Computed values

YPI (space group P21/c); rVV10; computed least direct gap: 1.11 eV
Li2ZrBr4Cl2 (space group C2/c); HSE06; computed least direct gap: 4.02 eV
NaGaMo2O8 (sodium gallium molybdenum oxide) (space group P-3m1, No. 164); r2SCAN; computed least direct gap: 4.44 eV
LiTlO2 (lithium thallium oxide) (space group I41/amd, No. 141); r2SCANh; computed least direct gap: 2.48 eV; density: 8.56 g/cm³